Computed values

SO2 adsorbed on bare Si(100), with buckled dimers (p(2×2)), coverage 0.85 per nm², intact by ωB97M-V//r2SCAN+rVV10 (remark: the same calculation in r2SCAN+rVV10 missed its lab check) → binding energy to the surface (negative if bound) -3.14 eV
RuO4 on fluorinated α-Al2O3(0001) with 15.3 bridging F/nm², coverage 0.73 per nm², intact by ωB97M-V//r2SCAN+rVV10 (remark: not checked against measurements) → binding energy to the surface (negative if bound) -0.31 eV